First-principles data

r2SCAN+rVV10//rev-vdW-DF2 run on the reaction CH3OH* → CH2OH* + H* on Ru(10-15) precovered with 0.6 cymene per nm², 1.69 nm² cell, cymene: p-cymene (remark: the same calculation in rev-vdW-DF2 missed its lab check on clean surfaces' barriers; the search may have missed a lower arrangement of the layer; any barrier to entering the layer is left out) finished: apparent activation energy relative to the gas-phase reactant = -0.76 eV
RPBE//rev-vdW-DF2 run on reaction Ir(Me-amd)(CO)2* → Ir(CO)2* + Me-amd* on Ir(111) precovered with 7.4 Si per nm², 1.61 nm² cell, Me-amd: N,N'-dimethylacetamidinate (remark: the barrier may be far too high, as the path may not begin at the reactant's lowest pose; the path may rise further; only an estimate, as no saddle converged) finished: apparent activation energy relative to the gas-phase reactant = -0.16 eV
RPBE//rev-vdW-DF2 run on reaction Mo(acac)3* → Mo(CH3C(O)CC(CH3)O)(acac)2* + H* on Mo(110) predosed with 14.3 Zn per nm², 1.75 nm² cell, acac: acetylacetonate finished: apparent activation energy relative to the gas-phase reactant = 3.87 eV
optB88-vdW//rev-vdW-DF2 run on Rh(acac)(CO)2* → Rh(acac)(CO)* + CO* on Rh(211) with 7.9 O per nm² preadsorbed, 1.78 nm² cell, acac: acetylacetonate (remark: the same calculation in rev-vdW-DF2 missed its lab check on clean surfaces' barriers) finished: apparent activation energy relative to the gas-phase reactant = -0.79 eV
RPBE//rev-vdW-DF2 run on SiH3N(CH3)2(ads) → SiH2N(CH3)2(ads) + H(ads) on acac-precovered (1.9 nm⁻²) Ni/Si-terminated NiSi(111), 1.54 nm² cell, acac: acetylacetonate (remark: the saddle has no imaginary mode on a rigid slab) finished: apparent activation energy relative to the gas-phase reactant = 0.97 eV
optB88-vdW//rev-vdW-DF2 run on reaction Sc(Me-amd)Cp2* → Sc(cyclo[CCHCHCHCH])(Me-amd)(Cp)* + H* on Sc/Si-terminated ScSi(010) (axes c < a < b), Me-amd: N,N'-dimethylacetamidinate (remark: the same calculation in rev-vdW-DF2 missed its lab check) finished: apparent activation energy relative to the gas-phase reactant = -1.85 eV
RPBE//rev-vdW-DF2 run on dissociation of adsorbed SiHCl3 into SiHCl2* and Cl* on Si-terminated MoSi2(112) (tetragonal phase) bearing 1.8 C6H6 per nm², lateral cell area: 1.65 nm² (remark: a lower path may have been missed; the saddle is mainly another motion than the bond's breaking) finished: apparent activation energy relative to the gas-phase reactant = 0.93 eV
RPBE//rev-vdW-DF2 run on Ta(CH3)3Cl2* → Ta(CH2)(CH3)2Cl2* + H* on Ta-precovered, Si-terminated TaSi2(10-12) (17.7 Ta/nm²), lateral cell area: 1.53 nm² (remark: the layer has a lower arrangement that the search missed) finished: apparent activation energy relative to the gas-phase reactant = -3.05 eV, TS energy shift, covered minus clean surface, gas-referenced = -4.48 eV
RPBE//rev-vdW-DF2 run on Rh(CH2CHCH2)(CO)2* → Rh(CH2CCH2)(CO)2* + H* step on RhSi(011) with Si termination, MnP prototype, axes b < a < c, and 7.6 Cl per nm² preadsorbed, lateral cell area: 1.58 nm² (remark: the layer rearranges into a higher form than its reference, and a lower one may exist; the barrier may be too low, as DFT didn't follow the whole path) finished: apparent activation energy relative to the gas-phase reactant = 2.78 eV, TS energy shift, covered minus clean surface, gas-referenced = 2.10 eV
r2SCAN+rVV10//rev-vdW-DF2 run on SiH2I2* → SiHI2* + H* on the Si-terminated NiSi2(111) surface with 7.8 CO/nm² preadsorbed, lateral cell area: 1.15 nm² (remark: the same calculation in rev-vdW-DF2 missed its lab check on clean surfaces' barriers; the layer has a lower arrangement that the search missed; the surface itself rearranges; counts from the reactant's rearranged layer; the top may be too high, as its layer is in a higher form than the reactant's; the layer is metastable) finished: apparent activation energy relative to the gas-phase reactant = 0.52 eV
r2SCAN+rVV10//rev-vdW-DF2 run on the reaction Ti(N(CH3)2)2Cl2* → Ti(CH3NCH2)(N(CH3)2)Cl2* + H* on Al-terminated γ-TiAl(110) precovered with 7.3 Cl per nm², 1.37 nm² cell (remark: the same calculation in rev-vdW-DF2 missed its lab check on clean surfaces' barriers; the layer has a lower arrangement that the search missed; the barrier may be too high, as the path starts above the reactants' lowest state; the surface itself rearranges; counts from the reactant's rearranged layer; the top may be too high, as its layer is in a higher form than the reactant's; the search may have missed a lower arrangement of the layer; may include a further rebuilding of the surface; the layer is metastable; the barrier may be too low, as DFT didn't follow the whole path; any barrier to entering the layer is left out; the slab's lower magnetic state isn't used) finished: apparent activation energy relative to the gas-phase reactant = -0.10 eV
r2SCAN+rVV10//rev-vdW-DF2 run on reaction RuCp2* → Ru(cyclo[CCHCHCHCH])(Cp)* + H* on Al-terminated RuAl(100) precovered with 16.1 H per nm², lateral cell area: 1.61 nm² (remark: the same calculation in rev-vdW-DF2 missed its lab check on clean surfaces' barriers; the barrier may be too high, as the path starts above the reactants' lowest state; the barrier may be too low, as DFT didn't follow the whole path; any barrier to entering the layer is left out) finished: apparent activation energy relative to the gas-phase reactant = -0.94 eV
rev-vdW-DF2 run on the reaction Hf(CH3)2Cp2* → Hf(CH3)Cp2* + CH3* on Hf/N-terminated HfN(100) (remark: this method missed its lab check) finished: apparent activation energy relative to the gas-phase reactant = -0.33 eV
r2SCAN+rVV10//rev-vdW-DF2 run on reaction SiH3N(CH3)2* → N(CH3)2* + SiH3* on Ru/Si-terminated CsCl-type RuSi(110) precovered with 12.3 O per nm², lateral cell area: 0.97 nm² (remark: the same calculation in rev-vdW-DF2 missed its lab check on clean surfaces' barriers; the surface itself rearranges; counts from the reactant's rearranged layer; the top may be too high, as its layer is in a higher form than the reactant's; the search may have missed a lower arrangement of the layer; may include a further rebuilding of the surface) finished: apparent activation energy relative to the gas-phase reactant = 1.76 eV
optB88-vdW//rev-vdW-DF2 run on Si3H8* ⟶ SiH3SiH2* + SiH3* on Co/Si-terminated CoSi(100) with a CH2CHCH2 areal density of 3.4 per nm², lateral cell area: 1.17 nm² (remark: the same calculation in rev-vdW-DF2 missed its lab check on clean surfaces' barriers; the barrier may be far too high, as the path may not begin at the reactant's lowest pose; the layer rearranges into a higher form than its reference, and a lower one may exist; a lower path, on which other bonds change too, may exist) finished: apparent activation energy relative to the gas-phase reactant = 0.93 eV, TS energy shift, covered minus clean surface, gas-referenced = 3.71 eV
optB88-vdW//rev-vdW-DF2 run on reaction Sc(N(CH3)2)3* → Sc(CH3NCH2)(N(CH3)2)2* + H* on Al/Sc-terminated Al3Sc(111) precovered with 3.4 N(CH3)2 per nm², lateral cell area: 2.03 nm² (remark: the same calculation in rev-vdW-DF2 missed its lab check on clean surfaces' barriers; the surface itself rearranges; the layer rearranges into a higher form than its reference, and a lower one may exist) finished: apparent activation energy relative to the gas-phase reactant = -0.67 eV, TS energy shift, covered minus clean surface, gas-referenced = 1.45 eV